First-principles data

1. Ba2O6SnTi in Fm-3m, #225, substitutional nitrogen on the oxygen site, 1 in 24: PBEsol+SOC net spin moment of the cell 0.999 μB, largest spin moment on one atom 0.469 μB, largest orbital moment on one atom, in size 0.024 μB
2. Na3OPS3 in Cmc2_1, #36, neutral interstitial hydrogen atom, 32-atom cell: r2SCAN meta-GGA net spin moment of the cell 1 μB, largest spin moment on one atom 0.128 μB
3. BiMn2Te in P-6m2, #187, neutral interstitial hydrogen atom, 32-atom cell: HSE06 hybrid DFT net spin moment of the cell 64.18 μB, largest spin moment on one atom 4.233 μB
4. GaInN3Sc in P3m1, #156, neutral gallium vacancy (site 1 of 2), 36-atom cell: r2SCAN+D3(BJ) net spin moment of the cell 3 μB, largest spin moment on one atom 0.654 μB
5. AcHgIO6 in P312, #149, neutral iodine interstitial, 27-atom cell: r2SCAN meta-GGA net spin moment of the cell 1 μB, largest spin moment on one atom 0.485 μB
6. CaH6IrNa in F-43m, #216, neutral iridium antisite on the sodium site, 72-atom cell: r2SCAN meta-GGA net spin moment of the cell 2 μB
7. In5Ga3Se5S3 in P3m1, neutral S-on-Ga antisite (site 3 of 3), 48-atom cell: r2SCAN+D3(BJ) net spin moment of the cell 1 μB, largest spin moment on one atom 0.228 μB
8. TlSe-type In0.5Ga0.5Te, substitutional manganese on the indium site, 1 in 8: DFT-LDA (remark: doubtful: the moment doesn't fit the electron count, so bands are partly filled on this k-mesh) net spin moment of the cell 5.498 μB, largest spin moment on one atom 5.050 μB